YSc4N5 (I4/m) by GGA-PBEsol → calculated energy gap between occupied and unoccupied states 0.000 eV
AlBN2 (Pm), C substituting for N (4-fold site), 1 in 16 by GGA-PBE → calculated energy gap between occupied and unoccupied states 0.292 eV
Ga₆PAs₃Sb₂ (No. 1) by rSCAN → calculated energy gap between occupied and unoccupied states 0.026 eV
ordered Hf₀.₂₅Zr₀.₇₅O₂ (No. 38), N_O center (site 1 of 6), 12.5% N by mBJ → calculated energy gap between occupied and unoccupied states 2.116 eV
bismuth arsenide (No. 160) by LAK → calculated energy gap between occupied and unoccupied states 0.130 eV
ordered In₀.₄Ga₀.₆P (No. 160), Hg_In center (site 2 of 2), 25% Hg by optB86b-vdW → calculated energy gap between occupied and unoccupied states 0.000 eV
ordered Ga₀.₈Al₀.₂Sb (No. 8), Va_Sb× center (site 3 of 5), 30-atom cell by GGA-PBE → calculated energy gap between occupied and unoccupied states 0.000 eV
TaS2, sheet, under +4% of biaxial strain in its plane by HSE06 → calculated energy gap between occupied and unoccupied states 0.000 eV
ordered MoSe₀.₇₅Te₁.₂₅ (No. 156) by LDA → calculated energy gap between occupied and unoccupied states 0.027 eV
SnGe2SeTe2 (P3m1), neutral Se vacancy, 24-atom cell by AM05 → calculated energy gap between occupied and unoccupied states 0.000 eV
Ga₅AlAs₆ (No. 146), As_Ga× center (site 3 of 3), 48-atom cell by LDA → calculated energy gap between occupied and unoccupied states 0.000 eV
ordered WS₁.₇₅Te₀.₂₅ (No. 156), Va_W× center (site 3 of 4), 36-atom cell by r2SCAN+D3(BJ) → calculated energy gap between occupied and unoccupied states 0.000 eV